First-principles data

r2SCAN+U and HSE06 predicts that LuCrO$_4$ in I4$_1$22, #98 (remark: signs depend on the cell's orientation) has a d14 coefficient of -2.3 pC/N.

DFT (r2SCAN) predicts that aluminate sodalite Ca$_4$Al$_6$O$_{12}$S (remark: signs depend on the cell's orientation) has a d14 coefficient of 12.2 pC/N.

r2SCAN+rVV10 and r2SCAN gives YCuTe2 in P3m1 (remark: signs depend on the cell's orientation) a d15 coefficient of -8.0 pC/N, a d22 coefficient of 0.3 pC/N, a d31 coefficient of 0.0 pC/N and a d33 coefficient of -2.8 pC/N.

r2SCAN+U+rVV10 and HSE06 predicts that CoMoTeO6 in P21212 (remark: signs depend on the cell's orientation) has a d14 coefficient of 1.7 pC/N, a d25 coefficient of 5.0 pC/N and a d36 coefficient of 1.3 pC/N.

r2SCAN+rVV10 and r2SCAN gives Bi$_4$Te$_5$S in Cm, #8 (remark: signs depend on the cell's orientation) a d11 coefficient of -10.9 pC/N, a d12 coefficient of 0.0 pC/N, a d13 coefficient of 1.7 pC/N, a d15 coefficient of -0.7 pC/N, a d24 coefficient of 20.0 pC/N and a d26 coefficient of -30.6 pC/N.

DFT (r2SCAN) gives YCuZnAs2 in P3m1, trigonal (remark: signs depend on the cell's orientation) a d15 coefficient of 26.1 pC/N, a d22 coefficient of -0.4 pC/N, a d31 coefficient of -0.1 pC/N and a d33 coefficient of -0.3 pC/N.

r2SCAN and HSE06 gives Cu$_3$O$_2$(AsO$_4$) in Cmc2$_1$, #36 (remark: signs depend on the cell's orientation) a d15 coefficient of -0.3 pC/N, a d24 coefficient of 0.7 pC/N, a d31 coefficient of 2.7 pC/N, a d32 coefficient of -0.3 pC/N and a d33 coefficient of 2.7 pC/N.

r2SCAN and HSE06 gives Bi$_2$CuO$_4$ in I4cm, #108 (remark: signs depend on the cell's orientation) a d15 coefficient of -26.8 pC/N, a d31 coefficient of -4.4 pC/N and a d33 coefficient of -5.9 pC/N.

DFT (r2SCAN) gives GaPOS$_3$ in P1, #1 (remark: signs depend on the cell's orientation) a d11 coefficient of 2.1 pC/N, a d12 coefficient of 2.7 pC/N, a d13 coefficient of -1.9 pC/N, a d14 coefficient of 0.9 pC/N, a d15 coefficient of -0.3 pC/N and a d16 coefficient of 0.0 pC/N.

DFT (r2SCAN) predicts that Ge3SiO8 in P3221 (remark: signs depend on the cell's orientation) has a d11 coefficient of -5.0 pC/N and a d14 coefficient of 3.0 pC/N.

r2SCAN+rVV10 and r2SCAN gives SnGe3Se4 in Pm (remark: signs depend on the cell's orientation) a d31 coefficient of 1.8 pC/N, a d32 coefficient of 0.1 pC/N, a d33 coefficient of 7.2 pC/N and a d35 coefficient of -0.3 pC/N.

DFT (r2SCAN) predicts that Zr3O3N2 in Cmc21 (remark: signs depend on the cell's orientation) has a d15 coefficient of 3.2 pC/N, a d24 coefficient of 0.9 pC/N, a d31 coefficient of 1.1 pC/N, a d32 coefficient of -0.5 pC/N and a d33 coefficient of 1.9 pC/N.

DFT (r2SCAN) gives half-Heusler ErNiSb in F-43m (remark: signs depend on the cell's orientation) a d14 coefficient of 5.7 pC/N.

r2SCAN+rVV10 and r2SCAN predicts that La$_5$GaSe$_8$ in I-4, #82 (remark: signs depend on the cell's orientation) has a d14 coefficient of -17.5 pC/N, a d15 coefficient of -26.4 pC/N, a d31 coefficient of -0.4 pC/N and a d36 coefficient of -15.8 pC/N.

DFT (r2SCAN) predicts that Nb$_2$Ru$_3$Ge$_2$ in R3m, #160 (remark: signs depend on the cell's orientation) has a d15 coefficient of -1.9 pC/N, a d22 coefficient of 2.5 pC/N, a d31 coefficient of -0.4 pC/N and a d33 coefficient of 1.5 pC/N.

DFT (r2SCAN) gives ScGeNbO$_6$ in P4$_2$nm, #102 (remark: signs depend on the cell's orientation) a d15 coefficient of 10.3 pC/N, a d31 coefficient of 2.0 pC/N and a d33 coefficient of -0.4 pC/N.

DFT (r2SCAN) predicts that Hf2TiNi4Sb4 in I-42m (remark: signs depend on the cell's orientation) has a d14 coefficient of -2.0 pC/N and a d36 coefficient of -1.0 pC/N.

r2SCAN+rVV10 and r2SCAN gives Ba2ScAlS5 in Cmc21, orthorhombic (remark: signs depend on the cell's orientation) a d15 coefficient of 1.4 pC/N, a d24 coefficient of -0.4 pC/N, a d31 coefficient of -1.4 pC/N, a d32 coefficient of 8.9 pC/N and a d33 coefficient of -6.1 pC/N.

DFT (r2SCAN) gives LaBS$_3$ in Pna2$_1$, #33 (remark: signs depend on the cell's orientation) a d15 coefficient of -10.5 pC/N, a d24 coefficient of -2.9 pC/N, a d31 coefficient of -6.5 pC/N, a d32 coefficient of 0.1 pC/N and a d33 coefficient of 3.8 pC/N.

r2SCAN+U and HSE06 gives CaLaCrTaO$_6$ in Pc, #7 (remark: signs depend on the cell's orientation) a d11 coefficient of 1.7 pC/N, a d12 coefficient of -0.3 pC/N, a d13 coefficient of -3.5 pC/N, a d15 coefficient of 2.2 pC/N, a d24 coefficient of -0.9 pC/N and a d26 coefficient of -0.7 pC/N.

r2SCAN+rVV10 and r2SCAN gives BaAg2SnSe2S2 in C2 (remark: signs depend on the cell's orientation) a d34 coefficient of 3.6 pC/N and a d36 coefficient of -2.0 pC/N.

DFT (r2SCAN) gives SrCa$_3$Hf$_4$O$_{12}$ in Pm, #6 (remark: signs depend on the cell's orientation) a d11 coefficient of -1.1 pC/N, a d12 coefficient of 0.5 pC/N, a d13 coefficient of 0.5 pC/N, a d15 coefficient of 1.5 pC/N, a d24 coefficient of 0.7 pC/N and a d26 coefficient of -1.9 pC/N.

DFT (r2SCAN) gives Cu$_2$MgTiS$_4$ in I-42m, #121 (remark: signs depend on the cell's orientation) a d14 coefficient of -2.6 pC/N and a d36 coefficient of -7.4 pC/N.

DFT (r2SCAN) predicts that Ag$_2$BeGeO$_4$ in I-4, #82 (remark: signs depend on the cell's orientation) has a d14 coefficient of 9.9 pC/N, a d15 coefficient of 3.4 pC/N, a d31 coefficient of 4.0 pC/N and a d36 coefficient of 1.6 pC/N.

r2SCAN+rVV10 and r2SCAN gives Rb2HgSnTe4 in I-42m (remark: signs depend on the cell's orientation) a d14 coefficient of 12.4 pC/N and a d36 coefficient of 4.9 pC/N.

r2SCAN+U and HSE06 gives ZnCo3F8 in C222 (remark: signs depend on the cell's orientation) a d14 coefficient of 1.8 pC/N, a d25 coefficient of 1.1 pC/N and a d36 coefficient of 1.0 pC/N.

r2SCAN+rVV10 and r2SCAN gives Cd$_2$ZnSe$_2$S in Cmc2$_1$, #36 (remark: signs depend on the cell's orientation) a d15 coefficient of 9.2 pC/N, a d24 coefficient of 9.0 pC/N, a d31 coefficient of 3.3 pC/N, a d32 coefficient of 3.6 pC/N and a d33 coefficient of -7.1 pC/N.

r2SCAN+rVV10 and r2SCAN predicts that 4H-PbI$_2$ (remark: signs depend on the cell's orientation) has a d15 coefficient of 11.1 pC/N, a d31 coefficient of 0.3 pC/N and a d33 coefficient of -0.3 pC/N.

DFT (r2SCAN) predicts that In$_3$AlN$_4$ in Cm, #8 (remark: signs depend on the cell's orientation) has a d11 coefficient of 2.2 pC/N, a d12 coefficient of -3.7 pC/N, a d13 coefficient of 1.1 pC/N, a d15 coefficient of 8.0 pC/N, a d24 coefficient of 0.3 pC/N and a d26 coefficient of -8.0 pC/N.

DFT (r2SCAN) gives Ag2CuAsO4 in P1 (remark: signs depend on the cell's orientation) a d21 coefficient of -11.1 pC/N, a d22 coefficient of 4.9 pC/N, a d23 coefficient of 8.5 pC/N, a d24 coefficient of -3.8 pC/N, a d25 coefficient of 9.6 pC/N and a d26 coefficient of -4.3 pC/N.

DFT (r2SCAN) predicts that La$_3$SiO$_2$N$_3$ in Fmm2, #42 (remark: signs depend on the cell's orientation) has a d15 coefficient of 0.8 pC/N, a d24 coefficient of -19.4 pC/N, a d31 coefficient of -0.2 pC/N, a d32 coefficient of -0.3 pC/N and a d33 coefficient of -8.6 pC/N.

r2SCAN+rVV10 and r2SCAN predicts that Ca$_4$Sb$_2$S in I-42d, #122 (remark: signs depend on the cell's orientation) has a d14 coefficient of 16.3 pC/N and a d36 coefficient of 57.8 pC/N.